Formula  Case  Method  Mean bond length at Hf sites [angstrom]
tetragonal polymorph of Hf0.5Zr0.5O2 (P42/nmc)  on a (011) polar-phase template at -1% epitaxial strain, in its own energetically favored orientation, one Hf16Zr16O64 quasirandom configuration  r2SCAN+rVV10  2.137